Simulation summary

## C11H10N2O4 (No. 2)
r2SCAN+rVV10 results
electrons per atom (filled shells, N 2p): 3.6
band centre from the valence band top (filled shells, N 2p): -6.50 eV

## Cs4UO2(PO4)2 (No. 137)
r2SCAN results
electrons per atom (filled shells, P 3p): 1.1
band centre from the valence band top (filled shells, P 3p): -4.41 eV
electrons per atom (filled shells, O 2p): 4.9
band centre from the valence band top (filled shells, O 2p): -2.34 eV

## W3MoSe6S2 (P3m1)
r2SCAN+rVV10 results
electrons per atom (filled shells, S 3p): 4.3
band centre from the valence band top (filled shells, S 3p): -4.40 eV

## Sc8As3PSe3 (No. 166)
r2SCAN results
electrons per atom (filled shells, Sc 3d): 1.9
band centre from the Fermi level (filled shells, Sc 3d): -2.83 eV
electrons per atom (filled shells, As 4s): 1.6
band centre from the Fermi level (filled shells, As 4s): -11.58 eV
electrons per atom (filled shells, As 4p): 4.1
band centre from the Fermi level (filled shells, As 4p): -3.41 eV